DFT results

tetragonal AlCo$_{2}$Ge (space group P4/mmm, tetragonal) was studied in DFT (PBEsol), where its E$_{f}$ equals -0.40 eV atom⁻¹. monoclinic Cu$_{2}$MgO$_{4}$Si (space group C2/m, monoclinic) was studied in SevenNet-l3i5 (machine-learned potential), where its E$_{f}$ equals -1.81 eV atom⁻¹. tetragonal HO$_{2}$PbV (space group P4/mmm, tetragonal) was studied in HSE06 hybrid DFT (remark: not the ground state), where its E$_{f}$ equals -1.34 eV atom⁻¹. Within PET-OMat-S (machine-learned potential), cubic W$_{3}$Zn (space group Pm$\bar{3}$n, cubic) is found to have an E$_{f}$ of 0.28 eV atom⁻¹. Within r2SCAN meta-GGA, tetragonal CdK$_{2}$O$_{4}$Ti (space group I$\bar{4}$, tetragonal) is found to have an E$_{f}$ of -2.26 eV atom⁻¹. monoclinic CNNb$_{3}$Ta (space group Cm, monoclinic) was studied in DFT (PBEsol), where its E$_{f}$ equals -0.69 eV atom⁻¹. Within r2SCAN meta-GGA, monoclinic PbSiTi$_{10}$ (space group C2/m, monoclinic) is found to have an E$_{f}$ of -0.16 eV atom⁻¹. Within r2SCAN+D3(BJ)-ATM, hexagonal La$_{2}$LuO$_{6}$Sc (space group P$\bar{6}$m2, hexagonal) is found to have an E$_{f}$ of -3.47 eV atom⁻¹. YAuZn2Ge (space group I4mm) was studied in HSE06 hybrid DFT (remark: doubtful: it includes the strain energy of another functional's geometry), where its E$_{f}$ equals -0.60 eV atom⁻¹. Within PET-OMAD-S (machine-learned potential), Be2CdS2Se (space group Cmc21) is found to have an E$_{f}$ of -0.86 eV atom⁻¹. orthorhombic Au$_{2}$TaTi$_{3}$ (space group Amm2, orthorhombic) was studied in vdW-DF-cx, where its E$_{f}$ equals -0.27 eV atom⁻¹. rhombohedral NaS$_{2}$Y (space group R$\bar{3}$m, rhombohedral) was studied in RPA@r2SCAN, where its E$_{f}$ equals -2.25 eV atom⁻¹. Within WC, orthorhombic Al$_{3}$GaNP$_{3}$ (space group Pmm2, orthorhombic) is found to have an E$_{f}$ of -0.58 eV atom⁻¹. tetragonal Ge$_{2}$IrLaPd (space group I$\bar{4}$m2, tetragonal) was studied in HSE06 hybrid DFT, where its E$_{f}$ equals -0.89 eV atom⁻¹. Within r2SCAN meta-GGA, tetragonal BrI$_{4}$Na$_{5}$ (space group I4/mmm, tetragonal) is found to have an E$_{f}$ of -1.65 eV atom⁻¹. Within PET-OMat-S (machine-learned potential), tetragonal AuBaPb$_{3}$ (space group I4mm, tetragonal) (remark: doubtful: it relaxed to a cell whose proportions differ from the given one's by over 8%) is found to have an E$_{f}$ of -0.39 eV atom⁻¹.